Formula & Symmetry & System & Theory & Remark & Result \\
\hline
Si_Al substitutional defect at the Σ7 (321)[-111] symmetric tilt GB in NiAl (CsCl type) & - & X_Al substitutional at the GB, distance to GB plane 2.8 Å, one X atom per 0.92 nm² & DFT (r2SCAN) & not checked against measurements & energy of the segregated solute minus that of the solute on a substitutional site in bulk NiAl -0.12 eV \\
pristine Ru(0001) & - & TiCl4 adsorbed on a full inhibitor layer of acetic acid (bound by AcOH → C2H3O2* + ½ H2; 7.6 per nm²), less one molecule per cell,, A = 1.57 nm² per cell & transition-state theory on rev-vdW-DF2//r²SCAN+rVV10 & not checked against measurements; with estimated vibrations & Arrhenius activation energy for molecular desorption (250 °C) 0.47 eV; log10 of the molecular desorption rate constant in s⁻¹ at 150 °C 10.5; log10 of the molecular desorption rate constant in s⁻¹ at 250 °C 11.6; log10 of the molecular desorption rate constant in s⁻¹ at 350 °C 12.3 \\
amorphous Ga-Zn mixed oxide with a molar Ga-to-Zn ratio of 5:1 & - & Ga atom (neighbours O at 1.88, 1.92, 2.00, 2.01 and 2.03 Å; nearest metal Ga at 2.85 Å; 4.36 Å from the defect) at an O vacancy holding two H (charge +1; as H2; the missing O was bonded to 3 Ga; nearest metals Ga at 1.7 Å, Ga at 2.6 Å, Ga at 2.8 Å, Ga at 2.9 Å and Ga at 3.4 Å) & HSE06 on r²SCAN geometries & not checked against measurements; a learned potential made the glass; this method's Ga and In couplings were 30 to 70% too small in two measured radicals; the isotropic part lacks core polarization; this form is never the stable one in HSE06 & isotropic hyperfine parameter for ⁶⁹Ga 67.5 MHz; ⁶⁹Ga hyperfine tensor eigenvalue closest to zero 65.1 MHz; principal ⁶⁹Ga hyperfine coupling constant of intermediate magnitude 65.2 MHz; ⁶⁹Ga HFC tensor principal value of greatest magnitude 72.3 MHz \\
the reaction 2 NiCp2(g) + 2 SiHCl3(g) + 2 H2(g) → Ni2Si(s) + SiCl4(g) + 4 CpH(g) + 2 HCl(g) & - & - & optB88-vdW//rev-vdW-DF2 & this method missed its lab check, putting depositions too far uphill & E$_{elec}$(products) − E$_{elec}$(reactants) -1.69 eV; Δ$_r$G at 200 °C, p$_i$ = 1 bar for every gas -2.21 eV; Δ$_r$G at 300 °C, p$_i$ = 1 bar for every gas -2.37 eV; Δ$_r$G at 400 °C, p$_i$ = 1 bar for every gas -2.51 eV \\
HfO2 & Pca21 & Si on Hf's site next to interstitial H, charge -1, C1 symmetry, local vibrational mode: the 4th highest of 6, a bend or wag of H across its bond to Si & DFT (r2SCAN) & - & fraction of the mode's kinetic energy localized on the defect's H atom 0.40; normalized kinetic energy distribution (KED) weight in the mode for a neighboring O atom 1.64 Å away from the defect's Si 0.30; fraction of the mode's kinetic energy localized on the defect's Si atom 0.17 \\
amorphous In-Zn mixed oxide with a molar In-to-Zn ratio of 1:3 & - & Zn atom (bonded to 4 O; 3.76 Å from the defect) at interstitial H (charge +1; as a hydroxyl; nearest metals Zn at 2.4 Å, Zn at 2.4 Å, Zn at 2.4 Å, In at 2.5 Å and In at 2.7 Å) & DFT (r2SCAN) & not checked against measurements; a learned potential made the glass; without the cell's charged background, about 0.2 eV higher per unit of positive charge; with the core hole its sign may differ & Zn 1s binding energy shift without final-state effects, relative to the Zn average in the defect-free film 0.36 eV; initial-state zinc 1s core-electron binding energy minus that of the same atom without the defect 0.05 eV \\
In-Ga-Zn oxide (amorphous, 5:1:6 metal atomic ratio) & - & O atom (bonded to 2 In, 1 Ga and 1 Zn; 2.63 Å from the defect) at an O vacancy holding one H (charge -1; as H on metal; the missing O was bonded to 3 In; nearest metals In at 1.9 Å, In at 2.2 Å, In at 2.4 Å, In at 2.5 Å and Ga at 3.6 Å) & HSE06 on r²SCAN geometries & such values missed their lab check; a learned potential made the glass; it may ionize in a larger cell; metals trap two of the electrons, and in HSE06 such forms are almost never as stable as charge +1; includes a lasting rearrangement of the glass & oxygen-17 quadrupolar coupling C_Q 1.84 MHz \\
the gas-phase dissociative ionization e⁻ + Rh(hfac)(CO)2 → Rh(hfac)(CO)⁺ + CO + 2 e⁻ & - & hfac: hexafluoroacetylacetonato & B2GP-PLYP-D3(BJ)//ωB97X-D3(BJ) & not checked against measurements & thermodynamic threshold (T = 0 K) 11.05 eV \\
α-quartz silicon dioxide & - & As$_\text{Si}$, charge 0, spin 1/2, about C2 symmetry, nucleus: Si with 4 O at 1.61 to 1.63 Å, 3.13 Å from the atom with the most spin, mean of 2 alike & DD-PBE0 on HSE06 geometries & this charge is never the stable one; the isotropic part lacks core polarization & isotropic hyperfine constant a(²⁹Si) 0.94 MHz; ²⁹Si anisotropic HFCC A$_{aniso}$ (A∥ = A$_{iso}$ + 2A_aniso) 0.26 MHz \\
low-density amorphous InGaZnO$_4$ (4.75 g/cm³) & - & metal with a share of the trapped electrons at an O vacancy (charge 0) & LAK on r²SCAN geometries & such values missed their lab check; a learned potential made the glass; most sites include a lasting rearrangement of the glass & zinc-67 quadrupolar coupling magnitude C_Q averaged across 7 sites where the atom is zinc 33.0 MHz; lower end of the range of ⁶⁷Zn C_Q magnitudes across 7 sites occupied by zinc 13.1 MHz; upper end of the range of ⁶⁷Zn C_Q magnitudes across 7 sites occupied by zinc 47.3 MHz; 1σ width of the distribution of zinc-67 quadrupolar coupling (C_Q) magnitudes over 7 Zn sites 15.8 MHz; size of the quadrupole coupling C_Q of ⁶⁷Zn (mean over the 4 sites where it's bonded to 2 O) 45.5 MHz; size of the quadrupole coupling C_Q of ⁶⁷Zn (mean over the 3 sites where it's bonded to 3 O) 16.3 MHz \\
bare RuAl(110) & - & surface Ru atom (bonded to 6 Al and 4 Ru, and to Cl of the adsorbate; 0.2 Å above the adsorbate-free surface's top heavy atom; one of 4 alike) beside intact adsorbed WCl5, coverage 1.00 per nm² & r²SCAN ΔSCF on r²SCAN+rVV10 geometries & its lab check passed, but had no case like this; its calibration, in a metal, may not carry over; at best metastable, as a reacted form is lower; may include a change of magnetic state & Ru 3d5/2 core-level binding energy relative to E$_F$ (calibrated against one experimental peak) 279.06 eV \\
8-cation-layer α-Al$_2$O$_3$(0001) slab (corundum, R-3c) in vacuum & - & hkl for a 4.8 × 4.8 × 13.0 Å cell, 1 O_ads (peroxo) per 20 Å² cell per side & r²SCAN+rVV10 & not checked against measurements; the k-mesh can miss a band edge & depth of the bulk conduction band minimum below the mean vacuum level of the two faces 0.40 eV \\